| formula | symmetry | theory | result |
|---|---|---|---|
| Sr3LaO4 | P4/nmm | r²SCAN | width of the transparency window above the lowest plasmon 0.00 eV; width of the photon-energy range with indefinite permittivity 0.40 eV; metric chroma (C*) 22; CIE 1976 lightness (L*) 35; colour coordinate a* 19; CIELAB yellow-blue coordinate b* 10 |
| rhombohedral CaAlZr6N8 | R3m | r²SCAN | width of the transparency window above the lowest plasmon 0.32 eV; width of the photon-energy range with indefinite permittivity 0.26 eV; metric chroma (C*) 75; CIE 1976 lightness (L*) 91; colour coordinate a* -7; CIELAB yellow-blue coordinate b* 74 |
| cubic MgHf4S8 | F-43m | r2SCAN+rVV10 | width of the transparency window above the lowest plasmon 0.00 eV; width of the photon-energy range with indefinite permittivity 0.00 eV; metric chroma (C*) 13; CIE 1976 lightness (L*) 50; colour coordinate a* -1; CIELAB yellow-blue coordinate b* -13 |
| triclinic Y2Hg9Ge4F24 | P-1 | r2SCAN+D4 | width of the transparency window above the lowest plasmon 3.62 eV; light transmittance τv of a layer of thickness 10 nm under daylight illumination 75 %; width of the photon-energy range with indefinite permittivity 1.19 eV; metric chroma (C*) 10; CIE 1976 lightness (L*) 74; colour coordinate a* -1 |
| cubic Ga3GeO6 | Ia-3 | r²SCAN | width of the transparency window above the lowest plasmon 0.51 eV; width of the photon-energy range with indefinite permittivity 0.00 eV; metric chroma (C*) 38; CIE 1976 lightness (L*) 48; colour coordinate a* 22; CIELAB yellow-blue coordinate b* 30 |
| cubic Sr3LaGe4O12 | Im-3m | r2SCAN+rVV10 | width of the transparency window above the lowest plasmon 3.57 eV; width of the photon-energy range with indefinite permittivity 0.00 eV; metric chroma (C*) 21; CIE 1976 lightness (L*) 17; colour coordinate a* -3; CIELAB yellow-blue coordinate b* -21 |
| BaSr2Hf6N9 | P-3m1 | r²SCAN | width of the transparency window above the lowest plasmon 0.00 eV; width of the photon-energy range with indefinite permittivity 0.00 eV; metric chroma (C*) 29; CIE 1976 lightness (L*) 34; colour coordinate a* 18; CIELAB yellow-blue coordinate b* -23 |
| monoclinic Li3MgHf12N16 | C2/m | r²SCAN | width of the transparency window above the lowest plasmon 0.16 eV; width of the photon-energy range with indefinite permittivity 0.43 eV; metric chroma (C*) 47; CIE 1976 lightness (L*) 53; colour coordinate a* 43; CIELAB yellow-blue coordinate b* 18 |
| Cu2Re3O9 | P6/mmm | r²SCAN | width of the transparency window above the lowest plasmon 0.00 eV; width of the photon-energy range with indefinite permittivity 0.23 eV; metric chroma (C*) 33; CIE 1976 lightness (L*) 74; colour coordinate a* -11; CIELAB yellow-blue coordinate b* 31 |
| trigonal K3C4S | P3m1 | r2SCAN+rVV10 | width of the transparency window above the lowest plasmon 1.37 eV; width of the photon-energy range with indefinite permittivity 1.26 eV; metric chroma (C*) 36; CIE 1976 lightness (L*) 30; colour coordinate a* 36; CIELAB yellow-blue coordinate b* 0.0 |
| rhombohedral Li2Ca2N | R-3m | r2SCAN+rVV10 | width of the transparency window above the lowest plasmon 0.00 eV; width of the photon-energy range with indefinite permittivity 0.28 eV; metric chroma (C*) 35; CIE 1976 lightness (L*) 75; colour coordinate a* 12; CIELAB yellow-blue coordinate b* 33 |
| trigonal Al2WCN2 | P3m1 | r²SCAN | width of the transparency window above the lowest plasmon 0.00 eV; width of the photon-energy range with indefinite permittivity 0.69 eV; metric chroma (C*) 11; CIE 1976 lightness (L*) 51; colour coordinate a* 10; CIELAB yellow-blue coordinate b* -5 |